Relaxed structures from a DFT study of these cases:
- a 2-atom Ti cluster on TiN(111), with a full layer of NH in the places of the next N
- a single Ti adatom on TiN(111), with a full layer of NH in the places of the next N
- a 3-atom Ti cluster on TiN(111), with a full layer of NH in the places of the next N

They can include metastable forms and reference structures, such as a clean host or a free molecule. Learned potentials proposed many of the starting structures, and made any amorphous part.

A slab (H12N48O12Ti49), relaxed in r2SCAN+rVV10 with the first 48 atoms held:
121
Lattice="10.3475 0 0 -5.1737 8.9612 0 0 0 28.9" pbc="T T F"
O 1.725 0 2
O 6.898 0 2
O -0.862 1.494 2
O 4.311 1.494 2
O 1.725 2.987 2
O 6.898 2.987 2
O -0.862 4.481 2
O 4.311 4.481 2
O -3.449 5.974 2
O 1.725 5.974 2
O -0.862 7.468 2
O 4.311 7.468 2
Ti 3.449 0 2.95
Ti 8.623 0 2.95
Ti 0.862 1.494 2.95
Ti 6.036 1.494 2.95
Ti -1.725 2.987 2.95
Ti 3.449 2.987 2.95
Ti 0.862 4.481 2.95
Ti 6.036 4.481 2.95
Ti -1.725 5.974 2.95
Ti 3.449 5.974 2.95
Ti -4.312 7.468 2.95
Ti 0.862 7.468 2.95
N 0 0 4.17
N 5.174 0 4.17
N 2.587 1.494 4.17
N 7.761 1.494 4.17
N 0 2.987 4.17
N 5.174 2.987 4.17
N -2.587 4.481 4.17
N 2.587 4.481 4.17
N 0 5.974 4.17
N 5.174 5.974 4.17
N -2.587 7.468 4.17
N 2.587 7.468 4.17
Ti 1.725 0 5.389
Ti 6.898 0 5.389
Ti -0.862 1.494 5.389
Ti 4.311 1.494 5.389
Ti 1.725 2.987 5.389
Ti 6.898 2.987 5.389
Ti -0.862 4.481 5.389
Ti 4.311 4.481 5.389
Ti -3.449 5.974 5.389
Ti 1.725 5.974 5.389
Ti -0.862 7.468 5.389
Ti 4.311 7.468 5.389
N 3.452 0 6.608
N 0.866 1.494 6.608
N 6.038 1.493 6.608
N -1.725 2.988 6.608
N 3.457 2.986 6.606
N 0.862 4.479 6.608
N 6.035 4.49 6.612
N -1.732 5.98 6.612
N 3.447 5.972 6.609
N -4.314 7.472 6.61
N 0.86 7.461 6.606
N 3.447 8.958 6.608
Ti -0.006 0.011 7.832
Ti 2.59 1.499 7.835
Ti 7.764 1.498 7.825
Ti -0.005 2.987 7.825
Ti 5.188 2.994 7.834
Ti -2.582 4.473 7.833
Ti 2.589 4.469 7.828
Ti -0.013 5.966 7.834
Ti 5.17 5.988 7.842
Ti -2.596 7.478 7.842
Ti 2.581 7.467 7.835
Ti 0.008 8.953 7.828
N -0.87 1.507 9.043
N 4.331 1.493 9.049
N 1.731 2.988 9.038
N 6.899 2.998 9.047
N -0.872 4.486 9.047
N 1.716 5.957 9.049
N 4.312 7.461 9.044
N -3.443 8.957 9.043
N 1.72 8.956 9.038
N 4.314 4.482 9.054
N -3.457 5.988 9.06
N -0.864 7.466 9.054
Ti 0.928 1.481 10.208
Ti 6.034 1.487 10.243
Ti -1.753 3.037 10.228
Ti 0.869 4.48 10.243
Ti 3.427 8.898 10.208
Ti 3.464 0.002 10.282
Ti 3.465 2.99 10.283
Ti 6.029 4.5 10.292
Ti -1.737 5.99 10.293
Ti 3.441 5.962 10.282
Ti -4.343 7.522 10.327
Ti 0.852 7.455 10.283
N 2.609 1.495 11.347
N 2.575 7.449 11.347
N -0.026 0.045 11.416
N 5.19 0.001 11.357
N 5.192 2.98 11.355
N -2.591 4.488 11.363
N 2.578 4.467 11.357
N -0.003 5.955 11.355
N 5.163 5.978 11.36
N -2.585 7.48 11.36
N 7.838 1.468 11.504
N -0.016 2.908 11.504
H 7.149 1.49 12.266
H 0.309 3.517 12.265
Ti -0.789 1.366 12.426
H 2.571 1.483 12.361
H 5.14 2.99 12.369
H -2.591 4.486 12.378
H 2.614 4.504 12.371
H 0.015 6.005 12.369
H 5.157 6.023 12.374
H -2.622 7.507 12.374
H 2.603 7.475 12.362
H -0.034 8.949 12.371
H 9.61 1.269 14.203

A slab (H12N48O12Ti49), relaxed in RPBE with the first 48 atoms held:
121
Lattice="10.3475 0 0 -5.1737 8.9612 0 0 0 28.9" pbc="T T F"
O 1.725 0 2
O 6.898 0 2
O -0.862 1.494 2
O 4.311 1.494 2
O 1.725 2.987 2
O 6.898 2.987 2
O -0.862 4.481 2
O 4.311 4.481 2
O -3.449 5.974 2
O 1.725 5.974 2
O -0.862 7.468 2
O 4.311 7.468 2
Ti 3.449 0 2.95
Ti 8.623 0 2.95
Ti 0.862 1.494 2.95
Ti 6.036 1.494 2.95
Ti -1.725 2.987 2.95
Ti 3.449 2.987 2.95
Ti 0.862 4.481 2.95
Ti 6.036 4.481 2.95
Ti -1.725 5.974 2.95
Ti 3.449 5.974 2.95
Ti -4.312 7.468 2.95
Ti 0.862 7.468 2.95
N 0 0 4.17
N 5.174 0 4.17
N 2.587 1.494 4.17
N 7.761 1.494 4.17
N 0 2.987 4.17
N 5.174 2.987 4.17
N -2.587 4.481 4.17
N 2.587 4.481 4.17
N 0 5.974 4.17
N 5.174 5.974 4.17
N -2.587 7.468 4.17
N 2.587 7.468 4.17
Ti 1.725 0 5.389
Ti 6.898 0 5.389
Ti -0.862 1.494 5.389
Ti 4.311 1.494 5.389
Ti 1.725 2.987 5.389
Ti 6.898 2.987 5.389
Ti -0.862 4.481 5.389
Ti 4.311 4.481 5.389
Ti -3.449 5.974 5.389
Ti 1.725 5.974 5.389
Ti -0.862 7.468 5.389
Ti 4.311 7.468 5.389
N 3.453 0.001 6.642
N 0.867 1.494 6.642
N 6.038 1.493 6.641
N -1.725 2.989 6.642
N 3.457 2.987 6.641
N 0.862 4.478 6.641
N 6.035 4.489 6.646
N -1.731 5.979 6.646
N 3.447 5.972 6.642
N -4.314 7.473 6.644
N 0.859 7.46 6.641
N 3.447 8.958 6.641
Ti -0.007 0.012 7.89
Ti 2.591 1.499 7.892
Ti 7.764 1.498 7.883
Ti -0.005 2.986 7.883
Ti 5.19 2.994 7.892
Ti -2.582 4.472 7.891
Ti 2.59 4.468 7.885
Ti -0.014 5.963 7.892
Ti 5.168 5.988 7.899
Ti -2.596 7.48 7.899
Ti 2.58 7.466 7.892
Ti 0.009 8.952 7.885
N 1.728 0 9.12
N -0.869 1.506 9.119
N 4.332 1.493 9.123
N 1.729 2.986 9.114
N 6.903 2.996 9.126
N -0.873 4.481 9.126
N 4.315 4.482 9.129
N -3.457 5.988 9.133
N 1.714 5.956 9.123
N -0.865 7.466 9.129
N 4.31 7.465 9.12
N 1.724 8.957 9.114
Ti 0.924 1.483 10.309
Ti 6.032 1.486 10.339
Ti -1.75 3.031 10.332
Ti 0.871 4.481 10.338
Ti 3.428 8.903 10.309
Ti 3.462 0.001 10.375
Ti 3.465 2.99 10.377
Ti 6.03 4.498 10.387
Ti -1.736 5.989 10.387
Ti 3.442 5.963 10.375
Ti -4.34 7.517 10.418
Ti 0.852 7.456 10.377
N -0.02 0.035 11.544
N 5.188 0 11.479
N 2.61 1.494 11.468
N 5.191 2.979 11.477
N -2.591 4.488 11.485
N 2.58 4.468 11.479
N -0.001 5.955 11.477
N 5.164 5.977 11.482
N 2.575 7.448 11.468
N -2.584 7.477 11.482
N 7.838 1.465 11.646
N -0.014 2.906 11.646
H 7.138 1.489 12.403
H 0.315 3.525 12.403
H 2.58 1.484 12.488
H 5.142 2.987 12.496
H -2.592 4.489 12.505
H 2.612 4.505 12.498
H 0.016 6.002 12.496
H 5.16 6.022 12.501
H -2.621 7.504 12.501
H 2.598 7.469 12.488
H -0.033 8.952 12.498
Ti -0.781 1.352 12.579
H 9.624 1.251 14.378

A slab (H12N48O12Ti49), relaxed in PBEsol with the first 48 atoms held:
121
Lattice="10.3475 0 0 -5.1737 8.9612 0 0 0 28.9" pbc="T T F"
O 1.725 0 2
O 6.898 0 2
O -0.862 1.494 2
O 4.311 1.494 2
O 1.725 2.987 2
O 6.898 2.987 2
O -0.862 4.481 2
O 4.311 4.481 2
O -3.449 5.974 2
O 1.725 5.974 2
O -0.862 7.468 2
O 4.311 7.468 2
Ti 3.449 0 2.95
Ti 8.623 0 2.95
Ti 0.862 1.494 2.95
Ti 6.036 1.494 2.95
Ti -1.725 2.987 2.95
Ti 3.449 2.987 2.95
Ti 0.862 4.481 2.95
Ti 6.036 4.481 2.95
Ti -1.725 5.974 2.95
Ti 3.449 5.974 2.95
Ti -4.312 7.468 2.95
Ti 0.862 7.468 2.95
N 0 0 4.17
N 5.174 0 4.17
N 2.587 1.494 4.17
N 7.761 1.494 4.17
N 0 2.987 4.17
N 5.174 2.987 4.17
N -2.587 4.481 4.17
N 2.587 4.481 4.17
N 0 5.974 4.17
N 5.174 5.974 4.17
N -2.587 7.468 4.17
N 2.587 7.468 4.17
Ti 1.725 0 5.389
Ti 6.898 0 5.389
Ti -0.862 1.494 5.389
Ti 4.311 1.494 5.389
Ti 1.725 2.987 5.389
Ti 6.898 2.987 5.389
Ti -0.862 4.481 5.389
Ti 4.311 4.481 5.389
Ti -3.449 5.974 5.389
Ti 1.725 5.974 5.389
Ti -0.862 7.468 5.389
Ti 4.311 7.468 5.389
N 3.453 0 6.596
N 0.866 1.494 6.596
N 6.038 1.493 6.595
N -1.725 2.989 6.596
N 3.457 2.987 6.595
N 0.862 4.479 6.595
N 6.035 4.489 6.599
N -1.731 5.979 6.599
N 3.448 5.971 6.596
N -4.314 7.472 6.598
N 0.859 7.461 6.594
N 3.447 8.959 6.596
Ti -0.006 0.01 7.811
Ti 2.593 1.498 7.814
Ti 7.763 1.498 7.805
Ti -0.005 2.987 7.805
Ti 5.188 2.994 7.814
Ti -2.583 4.474 7.813
Ti 2.589 4.47 7.808
Ti -0.013 5.965 7.814
Ti 5.169 5.987 7.821
Ti -2.595 7.478 7.821
Ti 2.58 7.465 7.814
Ti 0.008 8.954 7.808
N -0.869 1.506 9.01
N 4.331 1.493 9.018
N 1.73 2.987 9.007
N 6.9 2.997 9.017
N -0.871 4.485 9.017
N 4.314 4.482 9.023
N -3.457 5.988 9.029
N 1.715 5.957 9.018
N -0.865 7.466 9.023
N 4.312 7.462 9.013
N -3.444 8.958 9.013
N 1.722 8.957 9.007
Ti 3.463 0.001 10.237
Ti 0.928 1.481 10.165
Ti 6.029 1.487 10.202
Ti -1.753 3.036 10.186
Ti 3.464 2.99 10.238
Ti 0.872 4.484 10.201
Ti 6.029 4.498 10.248
Ti -1.736 5.989 10.248
Ti 3.442 5.963 10.237
Ti 0.853 7.457 10.238
Ti 3.427 8.898 10.165
Ti -4.34 7.517 10.28
N 5.189 0.001 11.316
N 2.608 1.494 11.306
N 5.19 2.979 11.315
N -2.59 4.487 11.32
N 2.579 4.468 11.316
N -0.001 5.956 11.315
N 5.164 5.977 11.318
N 2.576 7.45 11.306
N -2.584 7.478 11.318
N -0.024 0.041 11.37
N 7.838 1.466 11.454
N -0.015 2.906 11.454
H 7.135 1.487 12.219
H 0.318 3.526 12.218
H 2.565 1.482 12.328
H 5.136 2.99 12.337
H -2.588 4.483 12.344
H 2.615 4.507 12.339
H 0.017 6.009 12.337
H 5.159 6.029 12.34
H -2.627 7.508 12.34
H 2.608 7.481 12.328
H -0.037 8.95 12.339
Ti -0.79 1.368 12.365
H 9.622 1.254 14.147

A slab (H12N48O12Ti50), relaxed in r2SCAN+rVV10 with the first 48 atoms held:
122
Lattice="10.3475 0 0 -5.1737 8.9612 0 0 0 28.9" pbc="T T F"
O 1.725 0 2
O 6.898 0 2
O -0.862 1.494 2
O 4.311 1.494 2
O 1.725 2.987 2
O 6.898 2.987 2
O -0.862 4.481 2
O 4.311 4.481 2
O -3.449 5.974 2
O 1.725 5.974 2
O -0.862 7.468 2
O 4.311 7.468 2
Ti 3.449 0 2.95
Ti 8.623 0 2.95
Ti 0.862 1.494 2.95
Ti 6.036 1.494 2.95
Ti -1.725 2.987 2.95
Ti 3.449 2.987 2.95
Ti 0.862 4.481 2.95
Ti 6.036 4.481 2.95
Ti -1.725 5.974 2.95
Ti 3.449 5.974 2.95
Ti -4.312 7.468 2.95
Ti 0.862 7.468 2.95
N 0 0 4.17
N 5.174 0 4.17
N 2.587 1.494 4.17
N 7.761 1.494 4.17
N 0 2.987 4.17
N 5.174 2.987 4.17
N -2.587 4.481 4.17
N 2.587 4.481 4.17
N 0 5.974 4.17
N 5.174 5.974 4.17
N -2.587 7.468 4.17
N 2.587 7.468 4.17
Ti 1.725 0 5.389
Ti 6.898 0 5.389
Ti -0.862 1.494 5.389
Ti 4.311 1.494 5.389
Ti 1.725 2.987 5.389
Ti 6.898 2.987 5.389
Ti -0.862 4.481 5.389
Ti 4.311 4.481 5.389
Ti -3.449 5.974 5.389
Ti 1.725 5.974 5.389
Ti -0.862 7.468 5.389
Ti 4.311 7.468 5.389
N 3.456 0.003 6.612
N 8.621 0.003 6.609
N 0.864 1.49 6.611
N 6.037 1.497 6.614
N 3.449 2.989 6.607
N 8.616 2.989 6.61
N 0.863 4.482 6.607
N 6.031 4.485 6.608
N -1.726 5.978 6.617
N 3.443 5.976 6.611
N 0.861 7.473 6.614
N 6.034 7.468 6.612
Ti 2.6 1.499 7.838
Ti 7.761 1.492 7.837
Ti -0.013 3.001 7.807
Ti 5.164 3.002 7.833
Ti 2.582 4.484 7.824
Ti 7.741 4.489 7.825
Ti 0.01 5.976 7.812
Ti 5.163 5.97 7.84
Ti -2.584 7.481 7.841
Ti 2.583 7.481 7.839
Ti 5.162 8.96 7.838
Ti 5.185 0 7.855
N 9.476 1.486 9.031
N 1.73 3.002 9.016
N -0.867 4.495 9.035
N -3.434 8.948 9.023
N 4.33 1.497 9.058
N 6.916 2.997 9.056
N 4.308 4.476 9.053
N -3.458 5.988 9.055
N 1.705 5.968 9.056
N -0.867 7.479 9.06
N 4.29 7.454 9.055
N 1.73 8.959 9.066
Ti 0.887 1.472 10.142
Ti 6.032 1.506 10.248
Ti 3.445 5.968 10.249
Ti 6.029 7.459 10.246
Ti 3.4 0.071 10.339
Ti -1.689 3.001 10.278
Ti 3.499 2.977 10.269
Ti 0.838 4.463 10.287
Ti 6.049 4.49 10.291
Ti -1.729 5.995 10.281
Ti 0.837 7.478 10.299
Ti 3.419 8.904 10.279
N 5.184 0.02 11.368
N 2.563 1.538 11.399
N 0.027 2.965 11.361
N 5.2 2.992 11.37
N -2.579 4.498 11.352
N -0.017 5.977 11.358
N 5.157 5.971 11.36
N 2.571 7.441 11.373
N -2.612 7.484 11.36
N 10.306 0.04 11.458
N 7.861 1.518 11.543
N 2.528 4.391 11.542
H -4.642 8.56 12.183
H 7.15 1.442 12.279
H 2.941 4.965 12.284
H 5.094 0.023 12.379
H 5.181 3.008 12.385
H -2.544 4.482 12.366
H -0.008 5.921 12.372
H 5.222 6.001 12.373
H 2.565 7.447 12.389
H -2.563 7.462 12.374
Ti -0.673 1.632 12.531
Ti 1.614 2.771 12.476
H 0.951 1.215 13.442
H -0.024 2.936 13.763

A slab (H12N48O12Ti50), relaxed in RPBE with the first 48 atoms held:
122
Lattice="10.3475 0 0 -5.1737 8.9612 0 0 0 28.9" pbc="T T F"
O 1.725 0 2
O 6.898 0 2
O -0.862 1.494 2
O 4.311 1.494 2
O 1.725 2.987 2
O 6.898 2.987 2
O -0.862 4.481 2
O 4.311 4.481 2
O -3.449 5.974 2
O 1.725 5.974 2
O -0.862 7.468 2
O 4.311 7.468 2
Ti 3.449 0 2.95
Ti 8.623 0 2.95
Ti 0.862 1.494 2.95
Ti 6.036 1.494 2.95
Ti -1.725 2.987 2.95
Ti 3.449 2.987 2.95
Ti 0.862 4.481 2.95
Ti 6.036 4.481 2.95
Ti -1.725 5.974 2.95
Ti 3.449 5.974 2.95
Ti -4.312 7.468 2.95
Ti 0.862 7.468 2.95
N 0 0 4.17
N 5.174 0 4.17
N 2.587 1.494 4.17
N 7.761 1.494 4.17
N 0 2.987 4.17
N 5.174 2.987 4.17
N -2.587 4.481 4.17
N 2.587 4.481 4.17
N 0 5.974 4.17
N 5.174 5.974 4.17
N -2.587 7.468 4.17
N 2.587 7.468 4.17
Ti 1.725 0 5.389
Ti 6.898 0 5.389
Ti -0.862 1.494 5.389
Ti 4.311 1.494 5.389
Ti 1.725 2.987 5.389
Ti 6.898 2.987 5.389
Ti -0.862 4.481 5.389
Ti 4.311 4.481 5.389
Ti -3.449 5.974 5.389
Ti 1.725 5.974 5.389
Ti -0.862 7.468 5.389
Ti 4.311 7.468 5.389
N 3.455 0.004 6.643
N 8.621 0.003 6.64
N 0.864 1.49 6.643
N 6.037 1.497 6.645
N 3.449 2.989 6.638
N 8.617 2.988 6.642
N 0.863 4.481 6.639
N 6.032 4.485 6.639
N -1.726 5.977 6.648
N 3.444 5.975 6.642
N 0.861 7.472 6.645
N 6.033 7.469 6.642
Ti 5.186 0 7.905
Ti 2.601 1.501 7.891
Ti 7.761 1.491 7.892
Ti -0.013 2.999 7.863
Ti 5.165 3.002 7.884
Ti 2.583 4.484 7.879
Ti 7.741 4.489 7.878
Ti 0.01 5.976 7.867
Ti 5.162 5.97 7.891
Ti -2.585 7.481 7.891
Ti 2.583 7.48 7.89
Ti 5.16 8.96 7.89
N 4.329 1.498 9.129
N 9.479 1.487 9.106
N 1.728 2.999 9.091
N 6.917 2.995 9.127
N -0.866 4.492 9.109
N 4.308 4.476 9.123
N -3.457 5.989 9.124
N 1.705 5.967 9.127
N -0.868 7.48 9.129
N 4.29 7.455 9.127
N -3.437 8.951 9.095
N 1.731 8.959 9.138
Ti 0.885 1.474 10.244
Ti 6.027 1.505 10.336
Ti 3.448 5.971 10.337
Ti 6.032 7.456 10.335
Ti 3.401 0.066 10.425
Ti -1.692 2.997 10.374
Ti 3.496 2.978 10.361
Ti 0.843 4.463 10.382
Ti 6.048 4.488 10.378
Ti -1.727 5.992 10.368
Ti 0.839 7.479 10.387
Ti 3.421 8.906 10.376
N 5.185 0.019 11.484
N 2.568 1.528 11.523
N 0.024 2.971 11.495
N 5.2 2.99 11.486
N -2.582 4.5 11.468
N -0.017 5.98 11.474
N 5.159 5.971 11.475
N 2.572 7.441 11.489
N -2.611 7.48 11.475
N 10.304 0.035 11.587
N 7.858 1.516 11.678
N 2.534 4.392 11.674
H -4.638 8.544 12.308
H 7.131 1.433 12.404
H 2.956 4.976 12.409
H 5.094 0.021 12.501
H 5.184 3.007 12.506
H -2.557 4.49 12.488
H -0.01 5.936 12.493
H 5.22 5.999 12.494
H 2.564 7.445 12.51
H -2.561 7.458 12.495
Ti 1.627 2.768 12.611
Ti -0.679 1.631 12.671
H 0.957 1.198 13.599
H -0.008 2.93 13.921

A slab (H12N48O12Ti50), relaxed in PBEsol with the first 48 atoms held:
122
Lattice="10.3475 0 0 -5.1737 8.9612 0 0 0 28.9" pbc="T T F"
O 1.725 0 2
O 6.898 0 2
O -0.862 1.494 2
O 4.311 1.494 2
O 1.725 2.987 2
O 6.898 2.987 2
O -0.862 4.481 2
O 4.311 4.481 2
O -3.449 5.974 2
O 1.725 5.974 2
O -0.862 7.468 2
O 4.311 7.468 2
Ti 3.449 0 2.95
Ti 8.623 0 2.95
Ti 0.862 1.494 2.95
Ti 6.036 1.494 2.95
Ti -1.725 2.987 2.95
Ti 3.449 2.987 2.95
Ti 0.862 4.481 2.95
Ti 6.036 4.481 2.95
Ti -1.725 5.974 2.95
Ti 3.449 5.974 2.95
Ti -4.312 7.468 2.95
Ti 0.862 7.468 2.95
N 0 0 4.17
N 5.174 0 4.17
N 2.587 1.494 4.17
N 7.761 1.494 4.17
N 0 2.987 4.17
N 5.174 2.987 4.17
N -2.587 4.481 4.17
N 2.587 4.481 4.17
N 0 5.974 4.17
N 5.174 5.974 4.17
N -2.587 7.468 4.17
N 2.587 7.468 4.17
Ti 1.725 0 5.389
Ti 6.898 0 5.389
Ti -0.862 1.494 5.389
Ti 4.311 1.494 5.389
Ti 1.725 2.987 5.389
Ti 6.898 2.987 5.389
Ti -0.862 4.481 5.389
Ti 4.311 4.481 5.389
Ti -3.449 5.974 5.389
Ti 1.725 5.974 5.389
Ti -0.862 7.468 5.389
Ti 4.311 7.468 5.389
N 3.455 0.003 6.599
N 8.621 0.003 6.596
N 0.864 1.49 6.598
N 6.037 1.497 6.6
N 3.449 2.989 6.594
N 8.616 2.988 6.598
N 0.864 4.482 6.595
N 6.032 4.484 6.595
N -1.726 5.977 6.603
N 3.444 5.976 6.597
N 0.861 7.472 6.601
N 6.034 7.467 6.598
Ti 5.184 0 7.832
Ti 2.6 1.5 7.816
Ti 7.76 1.492 7.817
Ti -0.012 3 7.787
Ti 5.168 3.001 7.812
Ti 2.583 4.485 7.804
Ti 7.744 4.49 7.806
Ti 0.008 5.977 7.795
Ti 5.163 5.97 7.818
Ti -2.584 7.48 7.819
Ti 2.582 7.478 7.817
Ti 5.162 8.957 7.816
N 4.33 1.498 9.025
N 9.477 1.486 8.995
N 1.731 3.002 8.98
N 6.915 2.995 9.023
N -0.868 4.496 9.002
N 4.308 4.476 9.021
N -3.458 5.987 9.023
N 1.707 5.969 9.023
N -0.868 7.48 9.028
N 4.291 7.453 9.023
N -3.436 8.948 8.991
N 1.73 8.959 9.033
Ti 0.886 1.475 10.1
Ti 6.029 1.503 10.207
Ti -1.694 3.003 10.231
Ti 3.496 2.975 10.222
Ti 0.839 4.466 10.237
Ti 6.048 4.486 10.243
Ti -1.729 5.993 10.235
Ti 3.447 5.97 10.207
Ti 6.032 7.456 10.205
Ti 3.424 8.906 10.233
Ti 3.402 0.065 10.286
Ti 0.839 7.478 10.252
N 5.186 0.02 11.327
N 0.024 2.972 11.317
N 5.197 2.989 11.326
N -2.581 4.498 11.309
N -0.017 5.979 11.314
N 5.157 5.969 11.319
N 2.575 7.443 11.329
N -2.614 7.483 11.32
N 10.31 0.039 11.408
N 2.562 1.531 11.354
N 7.863 1.515 11.497
N 2.53 4.388 11.494
H -4.598 8.573 12.126
H 7.128 1.43 12.223
H 2.96 4.98 12.226
H 5.081 0.018 12.345
H 5.173 3.007 12.35
H -2.544 4.474 12.332
H -0.003 5.915 12.336
H 5.233 6.003 12.339
H -2.553 7.459 12.342
Ti 1.617 2.779 12.407
H 2.568 7.455 12.353
Ti -0.678 1.623 12.456
H 0.955 1.21 13.343
H 0.025 2.894 13.694

A slab (H12N48O12Ti51), relaxed in r2SCAN+rVV10 with the first 48 atoms held:
123
Lattice="10.3475 0 0 -5.1737 8.9612 0 0 0 28.9" pbc="T T F"
O 1.725 0 2
O 6.898 0 2
O -0.862 1.494 2
O 4.311 1.494 2
O 1.725 2.987 2
O 6.898 2.987 2
O -0.862 4.481 2
O 4.311 4.481 2
O -3.449 5.974 2
O 1.725 5.974 2
O -0.862 7.468 2
O 4.311 7.468 2
Ti 3.449 0 2.95
Ti 8.623 0 2.95
Ti 0.862 1.494 2.95
Ti 6.036 1.494 2.95
Ti -1.725 2.987 2.95
Ti 3.449 2.987 2.95
Ti 0.862 4.481 2.95
Ti 6.036 4.481 2.95
Ti -1.725 5.974 2.95
Ti 3.449 5.974 2.95
Ti -4.312 7.468 2.95
Ti 0.862 7.468 2.95
N 0 0 4.17
N 5.174 0 4.17
N 2.587 1.494 4.17
N 7.761 1.494 4.17
N 0 2.987 4.17
N 5.174 2.987 4.17
N -2.587 4.481 4.17
N 2.587 4.481 4.17
N 0 5.974 4.17
N 5.174 5.974 4.17
N -2.587 7.468 4.17
N 2.587 7.468 4.17
Ti 1.725 0 5.389
Ti 6.898 0 5.389
Ti -0.862 1.494 5.389
Ti 4.311 1.494 5.389
Ti 1.725 2.987 5.389
Ti 6.898 2.987 5.389
Ti -0.862 4.481 5.389
Ti 4.311 4.481 5.389
Ti -3.449 5.974 5.389
Ti 1.725 5.974 5.389
Ti -0.862 7.468 5.389
Ti 4.311 7.468 5.389
N 3.451 0 6.613
N 8.623 0 6.612
N 0.866 1.496 6.609
N 6.033 1.496 6.61
N -1.724 2.991 6.609
N 3.449 2.987 6.612
N 0.861 4.478 6.614
N 6.035 4.482 6.613
N -1.725 5.974 6.612
N 3.449 5.97 6.61
N -4.308 7.466 6.609
N 0.859 7.465 6.61
Ti 0.018 0 7.822
Ti 5.179 0 7.833
Ti 2.591 1.501 7.837
Ti 7.752 1.509 7.822
Ti -0.003 2.982 7.833
Ti 5.165 2.986 7.837
Ti -2.583 4.487 7.837
Ti 2.591 4.472 7.838
Ti -0.009 5.974 7.838
Ti 5.171 5.979 7.833
Ti -2.583 7.46 7.837
Ti 2.578 7.452 7.822
N 1.748 0 9.045
N 6.881 0 9.019
N -0.854 1.508 9.019
N 6.886 3.007 9.045
N 1.712 5.953 9.045
N 4.32 7.453 9.019
N 4.329 1.502 9.061
N 1.723 2.967 9.061
N -0.879 4.469 9.061
N 4.295 4.492 9.06
N -3.451 5.994 9.061
N -0.845 7.459 9.06
Ti 8.623 0 10.108
Ti 3.46 0 10.235
Ti 0.856 4.471 10.236
Ti 6.03 4.49 10.235
Ti 0.884 1.451 10.28
Ti 6.062 1.534 10.28
Ti 3.449 2.987 10.304
Ti 8.575 2.985 10.28
Ti -1.725 5.974 10.304
Ti 3.401 5.976 10.28
Ti 0.888 7.427 10.28
Ti -4.29 7.51 10.281
N 10.313 0 11.42
N 2.613 1.477 11.367
N 7.777 1.464 11.421
N 5.175 3.018 11.367
N 2.56 4.466 11.367
N 7.733 4.495 11.367
N 0.001 5.944 11.367
N -2.561 7.484 11.367
N 2.604 7.497 11.42
N 5.291 0 11.527
N -0.059 2.886 11.527
N 5.115 6.076 11.527
H 4.61 0.001 12.295
H 0.281 3.475 12.295
H 5.456 5.486 12.295
H 2.556 1.47 12.382
H 5.21 2.974 12.382
H 7.755 4.442 12.382
H 2.58 4.519 12.382
H 0.037 5.988 12.382
H -2.616 7.493 12.382
Ti 7.077 0 12.537
Ti 9.396 1.339 12.537
Ti 4.222 7.622 12.537
H 9.983 0 13.798
H 7.942 1.178 13.797
H 2.769 7.783 13.798

A slab (H12N48O12Ti51), relaxed in RPBE with the first 48 atoms held:
123
Lattice="10.3475 0 0 -5.1737 8.9612 0 0 0 28.9" pbc="T T F"
O 1.725 0 2
O 6.898 0 2
O -0.862 1.494 2
O 4.311 1.494 2
O 1.725 2.987 2
O 6.898 2.987 2
O -0.862 4.481 2
O 4.311 4.481 2
O -3.449 5.974 2
O 1.725 5.974 2
O -0.862 7.468 2
O 4.311 7.468 2
Ti 3.449 0 2.95
Ti 8.623 0 2.95
Ti 0.862 1.494 2.95
Ti 6.036 1.494 2.95
Ti -1.725 2.987 2.95
Ti 3.449 2.987 2.95
Ti 0.862 4.481 2.95
Ti 6.036 4.481 2.95
Ti -1.725 5.974 2.95
Ti 3.449 5.974 2.95
Ti -4.312 7.468 2.95
Ti 0.862 7.468 2.95
N 0 0 4.17
N 5.174 0 4.17
N 2.587 1.494 4.17
N 7.761 1.494 4.17
N 0 2.987 4.17
N 5.174 2.987 4.17
N -2.587 4.481 4.17
N 2.587 4.481 4.17
N 0 5.974 4.17
N 5.174 5.974 4.17
N -2.587 7.468 4.17
N 2.587 7.468 4.17
Ti 1.725 0 5.389
Ti 6.898 0 5.389
Ti -0.862 1.494 5.389
Ti 4.311 1.494 5.389
Ti 1.725 2.987 5.389
Ti 6.898 2.987 5.389
Ti -0.862 4.481 5.389
Ti 4.311 4.481 5.389
Ti -3.449 5.974 5.389
Ti 1.725 5.974 5.389
Ti -0.862 7.468 5.389
Ti 4.311 7.468 5.389
N 3.452 0 6.647
N 8.623 0 6.647
N 0.866 1.494 6.643
N 6.034 1.496 6.643
N -1.726 2.99 6.643
N 3.449 2.987 6.645
N 0.861 4.478 6.646
N 6.035 4.483 6.647
N -1.724 5.974 6.645
N 3.448 5.971 6.643
N -4.308 7.467 6.643
N 0.86 7.465 6.642
Ti 0.017 0 7.88
Ti 5.182 0 7.89
Ti 2.592 1.5 7.892
Ti 7.752 1.508 7.88
Ti -0.004 2.98 7.89
Ti 5.165 2.989 7.892
Ti -2.584 4.489 7.892
Ti 2.59 4.473 7.893
Ti -0.008 5.973 7.893
Ti 5.17 5.981 7.89
Ti -2.582 7.461 7.892
Ti 2.578 7.453 7.88
N 1.744 0 9.12
N 6.887 0 9.096
N -0.857 1.504 9.096
N 4.331 1.5 9.133
N 1.721 2.967 9.133
N 6.889 3.004 9.12
N -0.878 4.467 9.133
N 4.296 4.494 9.133
N -3.453 5.995 9.133
N 1.715 5.958 9.121
N -0.843 7.461 9.133
N 4.317 7.458 9.096
Ti 8.623 0 10.221
Ti 3.454 0 10.324
Ti 0.86 4.477 10.324
Ti 6.034 4.485 10.324
Ti 0.882 1.456 10.377
Ti 6.059 1.53 10.377
Ti 3.449 2.987 10.391
Ti 8.58 2.986 10.377
Ti -1.725 5.974 10.391
Ti 3.406 5.976 10.377
Ti 0.886 7.431 10.377
Ti -4.292 7.506 10.377
N 2.614 1.478 11.484
N 5.173 3.019 11.484
N 2.56 4.465 11.484
N 7.734 4.497 11.484
N 0 5.943 11.484
N -2.559 7.483 11.484
N 10.324 0 11.558
N 7.772 1.473 11.558
N 2.599 7.488 11.558
N 5.283 0 11.661
N -0.054 2.893 11.661
N 5.119 6.069 11.661
H 4.585 0.001 12.421
H 0.294 3.497 12.421
H 5.469 5.465 12.421
H 2.567 1.473 12.504
H 5.202 2.98 12.504
H 2.579 4.508 12.504
H 7.753 4.453 12.504
H 0.027 5.981 12.504
H -2.607 7.488 12.504
Ti 7.065 0 12.678
Ti 9.402 1.35 12.678
Ti 4.228 7.612 12.678
H 9.982 0 13.953
H 7.944 1.176 13.953
H 2.769 7.783 13.952
